* bare Mo(110) surface, C atom (in CH3In; bonded to 3 H and In) of reacted InMe3 (split into CH3In (on Mo) and 2 × CH3 (on Mo)), coverage 0.89 per nm²: r²SCAN ΔSCF on r²SCAN+rVV10 geometries (remark: its lab check passed, but had no case like this; other products may be lower; a charge-transfer final state, so the main line may lie higher) C 1s XPS peak position on a Fermi-referenced binding-energy scale calibrated with one measured line 283.56 eV
* (0001) face of ruthenium with 25% of its hcp hollows filled by oxygen in a 2×2 superstructure, C atom (bonded to 3 H and N; one of 2 alike) of intact adsorbed SiH3(NMe2), coverage 0.99 per nm²: PBEsol ΔSCF on r²SCAN+rVV10 geometries (remark: its lab check passed, but had no case like this; at best metastable, as a reacted form is lower) C 1s XPS peak position on a Fermi-referenced binding-energy scale calibrated with one measured line 285.26 eV
* a-Al2O3 functionalized with OH at 7.2 groups/nm², C atom (bonded to 3 H and Si; C-Si 1.88 Å) of intact adsorbed SiMe2(NMe2)2, coverage 0.90 per nm²: PBEsol ΔSCF on r²SCAN+rVV10 geometries (remark: its lab check passed, but had no case like this; one small patch, and a learned potential made the glass; the surface is metastable, as it has a lower form) binding energy Eb of the carbon 1s level with respect to the vacuum level of the surface without adsorbates (calibrated to one measured line) 290.21 eV
* clean (110)-oriented RuAl surface, C atom (in CH3; bonded to 3 H, and to 2 Ru of the surface) of reacted SiMe3(NHSiMe3) (split into C5H16NSi2 (on Ru) and CH3 (on Ru)), coverage 1.00 per nm²: r²SCAN ΔSCF on r²SCAN+rVV10 geometries (remark: its lab check passed, but had no case like this; other products may be lower) C 1s XPS peak position on a Fermi-referenced binding-energy scale calibrated with one measured line 283.86 eV
* aminated monoclinic HfO2(001), with 3.8 bridging NH2 and 3.8 bridging OH per nm², C atom (in C3H9Si; bonded to 3 H and Si; one of 3 alike) of reacted SiMe3Cl (split into C3H9Si (on N) and Cl (on Hf)), coverage 0.95 per nm²: r²SCAN ΔSCF on r²SCAN+rVV10 geometries (remark: its lab check passed, but had no case like this; the surface is metastable, as it has a lower form; other products may be lower) binding energy Eb of the carbon 1s level with respect to the vacuum level of the surface without adsorbates (calibrated to one measured line) 289.07 eV
* amorphous Si3N4 with 4.3 NH2 and 4.3 NH per nm², C atom (in C5HF6O2, which has no bond to the surface; bonded to 3 F and C; one of 2 alike) of reacted hexafluoroacetylacetone (enol) (split into C5HF6O2 (with no bond to the surface) and H (on N)), coverage 0.86 per nm²: HSE06 ΔSCF on r²SCAN+rVV10 geometries (remark: its lab check passed, but had no case like this; one small patch, and a learned potential made the glass; the surface is metastable, as it has a lower form; other products may be lower) binding energy Eb of the carbon 1s level with respect to the vacuum level of the surface without adsorbates (calibrated to one measured line) 296.37 eV
* a-SiO2 functionalized with OH at 4.1 groups/nm², C atom (in C3H8ClOSi; bonded to 2 H, C and Si) of the adsorbed product of the step O-Si(nPr)Cl2* + H2O → O-Si(nPr)Cl(OH)* + HCl (earlier: Si(nPr)Cl3 binds at O-H and loses Cl as HCl), coverage 0.69 per nm²: HSE06 ΔSCF on r²SCAN+rVV10 geometries (remark: its lab check passed, but had no case like this; one small patch, and a learned potential made the glass; the surface is metastable, as it has a lower form; the product may have lower forms) binding energy Eb of the carbon 1s level with respect to the vacuum level of the surface without adsorbates (calibrated to one measured line) 290.05 eV
* silicon (100) surface in the 2×1 reconstruction with one hydrogen atom bonded to each dimer atom, C atom (in C10H14IrO4; bonded to 3 H and C; one of 4 alike) of the adsorbed product of the step Si-H* + Ir(acac)3 → Si-Ir(acac)2* + Hacac, coverage 0.85 per nm²: r²SCAN ΔSCF on r²SCAN+rVV10 geometries (remark: its lab check passed, but had no case like this; the product may have lower forms) binding energy Eb of the carbon 1s level with respect to the vacuum level of the surface without adsorbates (calibrated to one measured line) 290.08 eV
* bare W(110) surface, C atom (bonded to 3 H and O; one of 4 alike) of intact adsorbed Hf(OMe)4, coverage 0.88 per nm²: PBEsol ΔSCF on r²SCAN+rVV10 geometries (remark: its lab check passed, but had no case like this) C 1s XPS peak position on a Fermi-referenced binding-energy scale calibrated with one measured line 285.99 eV
* gaseous tricarbonyl(1,3-cyclohexadiene)ruthenium (Ru(chd)(CO)3), C atom (bonded to O and Ru; one of 3 alike), isolated molecule: RPBE ΔSCF on r²SCAN+rVV10 geometries (remark: its lab check passed, but lacked some of these elements) C 1s binding energy (referenced to the vacuum level, calibrated to one measured line) 292.72 eV, C 1s XPS peak shift in binding energy, referenced to C with 4 bonded H neighbours in CH4 vapour 1.88 eV
* clean CoSi2(111) with the surface stacking sequence Si/Co/Si, C atom (in CO; bonded to O, and to Co of the surface) of reacted Mo(CO)6 (split into C5MoO5 (on Co and Si) and CO (on Co)), coverage 0.91 per nm²: RPBE ΔSCF on r²SCAN+rVV10 geometries (remark: its lab check passed, but had no case like this; other products may be lower) C 1s XPS peak position on a Fermi-referenced binding-energy scale calibrated with one measured line 285.83 eV
* OH-terminated m-ZrO2(-111) (4.5 bridging OH nm⁻²), C atom (in C3H9Si; bonded to 3 H and Si; one of 3 alike) of reacted SiMe3Cl (split into C3H9Si (on O) and Cl (on Zr)), coverage 0.75 per nm²: r²SCAN ΔSCF on r²SCAN+rVV10 geometries (remark: its lab check passed, but had no case like this; other products may be lower) binding energy Eb of the carbon 1s level with respect to the vacuum level of the surface without adsorbates (calibrated to one measured line) 289.11 eV
* TiN(111) slab capped by a complete O plane in place of the next N plane, with one O–H bond per three capping O atoms, C atom (bonded to 3 H and Al; one of 2 alike) of intact adsorbed AlMe2Cl, coverage 1.08 per nm²: RPBE ΔSCF on r²SCAN+rVV10 geometries (remark: its lab check passed, but had no case like this; an idealized termination; the hole is probably overscreened in this small cell) C 1s XPS peak position on a Fermi-referenced binding-energy scale calibrated with one measured line 283.83 eV
* pristine (001) facet of C54-type TiSi2, C atom (in C4H10N; bonded to 2 H, N and C; one of 2 alike) of reacted Ta(NtBu)(NEt2)3 (split into C12H29N3Ta (on Si and Ti) and C4H10N (on Si and Ti)), coverage 0.64 per nm²: PBEsol ΔSCF on r²SCAN+rVV10 geometries (remark: its lab check passed, but had no case like this; the thin slab distorts; the surface is metastable, as it has a lower form; other products may be lower) C 1s XPS peak position on a Fermi-referenced binding-energy scale calibrated with one measured line 285.71 eV
* NiSi(010) (clean surface, Pnma indexing, b = shortest axis), C atom (in CH3Al; bonded to 3 H and Al) of reacted AlHMe2 (split into CH4Al (on Ni and Si) and CH3 (on Si)), coverage 0.89 per nm²: PBEsol ΔSCF on r²SCAN+rVV10 geometries (remark: its lab check passed, but had no case like this; the thin slab distorts; the surface is metastable, as it has a lower form; other products may be lower) C 1s XPS peak position on a Fermi-referenced binding-energy scale calibrated with one measured line 283.05 eV
* gaseous methoxo(methyl)bis(methylcyclopentadienyl)zirconium (Zr(MeCp)2Me(OMe)), C atom (bonded to H, 2 C and Zr; C-C 1.41 to 1.42 Å, C-Zr 2.56 Å; one of 4 alike), isolated molecule: HSE06 ΔSCF on r²SCAN+rVV10 geometries (remark: its lab check passed, but lacked some of these elements) C 1s binding energy (referenced to the vacuum level, calibrated to one measured line) 289.84 eV, C 1s XPS peak shift in binding energy, referenced to C with 4 bonded H neighbours in CH4 vapour -1.00 eV
* Si0.5Ge0.5(100)-(2×1), with one H on each dimer atom, C atom (in C3H9Si; bonded to 3 H and Si; one of 3 alike) of the adsorbed product of the step Si-H* + SiMe3(NMe2) → Si-SiMe3* + HNMe2, coverage 0.82 per nm²: r²SCAN ΔSCF on r²SCAN+rVV10 geometries (remark: its lab check passed, but had no case like this; one random arrangement of the alloy; the product may have lower forms) binding energy Eb of the carbon 1s level with respect to the vacuum level of the surface without adsorbates (calibrated to one measured line) 288.74 eV
* gaseous tris(diethylamido)aluminium (Al(NEt2)3), C atom (bonded to 2 H, N and C; one of 6 alike), isolated molecule: r²SCAN ΔSCF on r²SCAN+rVV10 geometries (remark: its lab check passed, but lacked some of these elements) C 1s binding energy (referenced to the vacuum level, calibrated to one measured line) 290.84 eV, C 1s XPS peak shift in binding energy, referenced to C with 4 bonded H neighbours in CH4 vapour 0.00 eV, ΔBE_initial(C 1s) vs. C bonded to 4 H in CH4(g) 1.09 eV, electronic relaxation part of the carbon 1s XPS shift, referenced to C attached to 4 H in CH4 vapour -1.09 eV
* clean (100)-oriented MgO surface, C atom (in C5H7O2; bonded to H and 2 C) of reacted acetylacetone (enol) (split into C5H7O2 (on Mg) and H (on O)), coverage 0.71 per nm²: r²SCAN ΔSCF on r²SCAN+rVV10 geometries (remark: other products may be lower) binding energy Eb of the carbon 1s level with respect to the vacuum level of the surface without adsorbates (calibrated to one measured line) 288.36 eV
* bare amorphous InGaZnO4, C atom (bonded to 2 H and C, and to O of the surface) of intact adsorbed C2H4, coverage 0.86 per nm²: PBEsol ΔSCF on r²SCAN+rVV10 geometries (remark: its lab check passed, but had no case like this; one small patch, and a learned potential made the glass; a bond of the surface opens) binding energy Eb of the carbon 1s level with respect to the vacuum level of the surface without adsorbates (calibrated to one measured line) 291.57 eV
* bare Ir(111), C atom (bonded to 3 H and Si; one of 3 alike) of intact adsorbed SiMe3(OMe), coverage 0.98 per nm²: RPBE ΔSCF on r²SCAN+rVV10 geometries (remark: its lab check passed, but had no case like this) C 1s XPS peak position on a Fermi-referenced binding-energy scale calibrated with one measured line 283.59 eV
* germanium (100) surface in the 2×1 reconstruction with one hydrogen atom bonded to each dimer atom, C atom (in C6H18HfN3; bonded to 3 H and N; one of 6 alike) of the adsorbed product of the step Ge-H* + Hf(NMe2)4 → Ge-Hf(NMe2)3* + HNMe2, coverage 0.78 per nm²: r²SCAN ΔSCF on r²SCAN+rVV10 geometries (remark: its lab check passed, but had no case like this; the product may have lower forms) binding energy Eb of the carbon 1s level with respect to the vacuum level of the surface without adsorbates (calibrated to one measured line) 290.90 eV